DFT results

crystal; symmetry; case; measured; method; remark; static dielectric constant
CdAlGaSe3Te; #1; +3% (100) biaxial strain; -; r2SCAN meta-GGA; -; 9.7
Ba2GeO4; #40; -; -; r2SCAN meta-GGA; -; 16.6
Pb4CdTeSe4; #87; -; -; DFT (PBEsol); doubtful; 111.6
Zn2PBr; I-42d; -1% uniaxial strain along [001]; -; r2SCAN meta-GGA; -; 12.8
AlNbO4; #13; -1% (100) biaxial strain; unstrained AlNbO4 (C2/m): static permittivity = 12 (ceramic, at microwave frequency); DFT (PBEsol); -; 22.0
SrSnO3; #63; uniaxial strain ε = +1.6% along [100]; unstrained SrSnO3 (perovskite, Pnma): static permittivity = 18 (ceramic, 293 K, at 1 MHz); DFT (PBEsol); -; 13.3
NbCoSi; #216; uniaxial ε_[111] = +4.5%, ε⊥ = 0; -; DFT (PBEsol); doubtful; 35.3
InAl2P2As; #119; -; -; DFT (PBEsol); -; 11.9
Au2Al2SeS3; #8; -; -; DFT (PBEsol); -; 9.8
Ru3As7P5; #1; -; -; r2SCAN meta-GGA; doubtful; 21.5
PCl2Br; #1; -; -; DFT-LDA; -; 5.6
Cs2PdSe2; #71; lattice fixed to that of Cs2PdS2; -; r²SCAN+D3(BJ)-ATM; -; 8.3
Zn3CdO2S2; #5; -; -; DFT (PBEsol); doubtful; 11.2
Li2TaBiO6; #146; +1.5% (0001) biaxial strain; -; DFT (PBEsol); -; 33.8
RbYIn2Br6; R3; on the lattice of RbYIn2Cl6; -; r2SCAN meta-GGA; -; 10.8
NaLuRuH6; #216; -; -; DFT (PBEsol); -; 12.5